Calculated properties

r2SCAN on r2SCAN+rVV10 geometries run on hydroxylated β-Ga2O3(010), with 5.8 terminal OH and 5.8 bridging OH per nm², C atom (in C11H25HfN3; bonded to 3 H and N; C-N 1.47 Å) of reacted HfCp(NMe2)3 (turned into C11H25HfN3 (with H2 from the slab, on O)), coverage 0.73 per nm² (remark: other products may be lower) finished: ground-state q_Bader(C) = 0.35 e, Q_Bader of C (final state, incl. core-hole charge) = -0.79 e, Bader electrons gained by the adsorbate upon core-hole creation (overestimates the charge transfer) = 0.10
DD-PBE0 on HSE06 geometries run on 3C-gallium(III) phosphide, technetium dopant on a gallium site, charge -1, spin 1/2, about C3v symmetry, nucleus: P with 4 Ga at 2.35 to 2.37 Å, 6.02 Å from the atom with the most spin, mean of 3 alike finished: net unpaired spin inside the atomic Voronoi polyhedron = 0.020 electrons
r2SCAN+rVV10 run on co-substituted orthorhombic HfO2 (space group Pbcn, No. 60) with cation-site occupancies of 12.5% Y and 6.25% Ti and 3.12% of the O sublattice unoccupied to balance the charge, stress-free, one quasi-random Hf26Y4Ti2O62 cell finished: volume/cation = 36.83 Å^3
harmonic transition-state theory on rev-vdW-DF2 run on BHOC(CF3)(CHC(CF3)(O))* → hfac* + BH* on Ir(100), hfac: hexafluoroacetylacetonate (remark: this method missed its lab check on barriers) finished: base-10 logarithm of the forward reaction rate constant in s⁻¹ at 200 °C = 6.2, base-10 logarithm of the forward reaction rate constant in s⁻¹ at 300 °C = 7.4, base-10 logarithm of the forward reaction rate constant in s⁻¹ at 400 °C = 8.2, log10 k_b (s⁻¹ per site, unit coverages) at 300 °C = 3.0
HISS + one-dimensional multiphonon theory with HSE06 coupling run on bixbyite indium sesquioxide (space group Ia-3, cubic), cadmium dopant on an indium site, on the In site with 6 O neighbours at a mean 2.19 Å, net spin 2 μB at charge +1 and 1 μB at charge 0 (remark: the same atoms are lower as another defect; the carrier changes its orbital on the way; the host also self-traps holes; from an extrapolated curve; such values missed their lab check badly, and real capture can be far faster) finished: direct multiphonon hole capture cross-section at 300 K, charge state 0 = 7.9e-16 cm²
r2SCAN-D4//ωB97X-D3(BJ) run on the gas-phase dissociative electron attachment e⁻ + S(NEt2)2 → S(NEt2)⁻ + NEt2 (remark: not checked against measurements) finished: thermochemical threshold E_th(0 K) = 0.54 eV
HSE06 run on zincite (zinc(II) oxide), chromium dopant on a zinc site, charge +1, spin 3/2, about Cs symmetry, nucleus: Zn with 4 O at 1.95 to 1.99 Å, 3.32 Å from the atom with the most spin, mean of 2 alike (remark: the isotropic part lacks core polarization) finished: ⁶⁷Zn Fermi contact parameter a = 3.03 MHz, ⁶⁷Zn dipolar hyperfine coupling T (A∥ = a_iso + 2T) = 0.22 MHz
ωB97X-D3(BJ) run on product-side complex in the gas-phase protolytic ligand exchange HfH2F2 + H2 → HfH3F + HF, singlet finished: separation of the hydrogen and fluorine atoms between which the reaction forms a bond = 0.94 Å, bond order (Mayer) of the H–F bond formed on going from reactants to products = 0.92
optB86b-vdW on r2SCAN geometries run on niobium disilicide (NbSi2) (space group P6222, hexagonal), aluminum dopant on a silicon site, rich limits set by the pure elements or spontaneous vacancies, ignoring other compounds (remark: not checked against measurements) finished: dissolution energy of Al from bulk Al (Nb-rich) = -0.59 eV, dissolution energy of Al from bulk Al (Si-rich) = 0.21 eV
HSE06 run on alpha-Al2O3 (space group R-3c), Ge on Al's site next to interstitial O, in its lowest form at each charge (remark: the pair may not be bound; not checked against measurements) finished: E(+/-) - E_VBM = 3.74 eV, pressure coefficient of the (+1/-1) charge transition level with respect to the valence band edge = 3 meV/GPa, pressure coefficient of the depth of the (+1/-1) charge transition level below the conduction band edge = 49 meV/GPa
PBE0-D3(BJ)//ωB97X-D3(BJ) run on encounter complex in the gas-phase protolytic reaction of Mo(NH2)F5 with NH3 yielding Mo(NH2)2F4 and HF, singlet (remark: not checked against measurements) finished: H(298 K) − ΣH(free reactants, 298 K) = -64.2 kJ mol⁻¹
harmonic transition-state theory on optB88-vdW//rev-vdW-DF2 run on HI(ads) → H(ads) + I(ads) over Rh(111) at 3.0 nm⁻² CH2CHCH2 precoverage, 1.01 nm² cell (remark: the same calculation in rev-vdW-DF2 missed its lab check on clean surfaces' barriers; an adsorbed state may be short-lived; the saddle is mainly another motion than the bond's breaking) finished: base-10 logarithm of the forward reaction rate constant in s⁻¹ at 200 °C = 11.4, base-10 logarithm of the forward reaction rate constant in s⁻¹ at 300 °C = 11.5, base-10 logarithm of the forward reaction rate constant in s⁻¹ at 400 °C = 11.6
LAK on r2SCAN geometries run on amorphous In-Ga-Zn oxide (In:Ga:Zn = 3:2:1), O atom (bonded to 3 In and 1 Ga at 1.98 to 2.29 Å), defect-free, quenched sample 3 (remark: such values missed their lab check; a learned potential made the glass) finished: oxygen-17 quadrupolar coupling C_Q = 3.13 MHz
r2SCAN-D4/SMD//B3LYP-D4 run on SiH2(OH)-SiH3 + HF2⁻ + NH4⁺ (aqueous Si–Si cleavage, Si cluster model), 3 further explicit waters, etchant at 1 mol/L, its parts already together, associative path (remark: this method missed its lab check) finished: ΔG(separated reactants → reactant complex) at 25 °C = 11.5 kJ mol⁻¹, ΔG(INT1, adduct) at 25 °C relative to separated reactants = 16.1 kJ mol⁻¹, ΔG_TS2 relative to the free reactants (Si-F bond forming, T = 25 °C) = 63.2 kJ mol⁻¹, relative Gibbs energy of the adduct INT2 (25 °C, separated reactants as zero) = 44.2 kJ mol⁻¹, ΔG_TS3 relative to the separated reactants, Si-Si cleavage, 25 °C = 70.8 kJ mol⁻¹, Gibbs free energy of intermediate 3 (bond cleaved, new group on the central atom) relative to the separated reactants at 25 °C = 47.2 kJ mol⁻¹
r2SCAN+rVV10 run on tetragonal P42/nmc Hf0.5Zr0.5O2 with Pr substituting 12.5% of the cation sites and charge-compensating vacancies on 3.12% of the O sites, stress-free, one quasi-random Hf14Zr14Pr4O62 cell (remark: not checked against measurements; the tetragonal cell is distorted, and is tetragonal only on average) finished: shortest pseudocubic lattice parameter = 5.137 Å, middle pseudocubic lattice parameter = 5.140 Å, longest pseudocubic axis = 5.181 Å
HSE06//r2SCAN+rVV10 run on a single Ag adatom on monolayer 1T-HfS2 (remark: the same calculation in r2SCAN+rVV10 missed its lab check on barriers; the program warned about an electronic state; may depend on the cell and k-mesh) finished: E_d (hopping, easiest direction) = 0.135 eV
ωB97X-D3(BJ) run on the gas-phase ligand exchange RhH2Cl + BH3 → RhH3 + BH2Cl finished: Rh–H internuclear separation for the new bond in the first-listed product = 1.51 Å, Mayer bond order of the new Rh-H bond in the first product = 0.96, first product's Hirshfeld charge on rhodium = 0.23 e
HSE06 run on monoclinic hafnium dioxide (space group P21/c, monoclinic), indium dopant on a hafnium site paired with a lanthanum dopant on a hafnium site, charge -1, spin 1/2, about C1 symmetry, nucleus: Hf with 7 O at 2.01 to 2.34 Å, 2.17 Å from the atom with the most spin (remark: this charge is never the stable one) finished: net unpaired spin inside the atomic Voronoi polyhedron = -0.016 electrons, s-orbital spin population in the atom's PAW sphere = -0.001 electrons, p-orbital spin population in the atom's PAW sphere = -0.001 electrons, atomic d spin population ρ_d (PAW sphere) = -0.017 electrons
r2SCAN on HSE06 geometries run on 4H-silicon carbide, aluminum dopant on a silicon site paired with an aluminum dopant on a silicon site, 4H polytype, charge -1, spin 1/2, on the hexagonal site of Si and the hexagonal site of Si, about Cs symmetry, nucleus: C with 4 Si at 1.87 to 1.89 Å, 2.99 Å from the atom with the most spin, mean of 2 alike finished: net unpaired spin inside the atomic Voronoi polyhedron = 0.022 electrons
ωB97M-V//r2SCAN+rVV10 run on clean TiO2(110) (rutile), ligand transfer O* + Htfac → O-H* + tfac* (tfac = trifluoroacetylacetonate), which hands tfac to a top Ti atom (originally bonded to 5 O), 1.15 nm² cell (remark: not checked against measurements; sensitive to the slab's thickness) finished: energy of adsorption before the reaction step (negative if bound) = -1.59 eV, energy of the product relative to the separated reactants = -2.33 eV
rev-vdW-DF2 run on clean Nb(110), ordered monolayer of the phosphonic acid C8H19O3P (R-PO(OH)2 → RPO3H* + ½ H2, R = octyl), 5.21 molecules per nm², 2 per cell (remark: this kind of calculation missed its lab check) finished: monolayer thickness (top atom of the uncoated surface to top atom of the molecules, excluding H) = 12.6 Å
transition-state theory on r2SCAN+rVV10 run on (2×1) Si(100) with one hydrogen atom chemisorbed on each atom of the surface dimers, etch step (*O)(*Si)(*SiH)SiH + HCl(g) → (*O)(*SiH)SiHCl + *SiH (HCl breaking the Si-Si back bond; O inserted in one of its back bonds), 1.18 nm² cell (remark: this method missed its lab check on barriers) finished: log10 of the forward rate constant (s⁻¹) at 25 °C, starting from the adsorbed reactant = -14.4, log10 of the forward rate constant (s⁻¹) at 250 °C, starting from the adsorbed reactant = -3.0, log10 of the forward rate constant (s⁻¹) at 600 °C, starting from the adsorbed reactant = 3.1
r2SCAN run on a-In-Zn-O (cation ratio In:Zn = 5:1), O atom (bonded to 3 In and 1 Zn; 2.47 Å from the defect) at an O vacancy holding one H (charge +1; as H on metal; the missing O was bonded to 3 In; nearest metals In at 2.0 Å, In at 2.0 Å, In at 2.2 Å, Zn at 3.3 Å and In at 3.6 Å) (remark: such values missed their lab check; a learned potential made the glass) finished: oxygen-17 quadrupolar coupling C_Q = -2.61 MHz, η (EFG) = 0.25
harmonic transition-state theory on r2SCAN+rVV10//rev-vdW-DF2 run on the reaction Ni(CO)4* → Ni(CO)3* + CO* on Si-terminated NiSi2(111) precovered with 15.6 Ni per nm², 1.15 nm² cell (remark: the same calculation in rev-vdW-DF2 missed its lab check on clean surfaces' barriers; an adsorbed state may be short-lived; it may split as it lands; the saddle is mainly another motion than the bond's breaking) finished: base-10 logarithm of the forward reaction rate constant in s⁻¹ at 200 °C = 11.5, base-10 logarithm of the forward reaction rate constant in s⁻¹ at 300 °C = 11.6, base-10 logarithm of the forward reaction rate constant in s⁻¹ at 400 °C = 11.8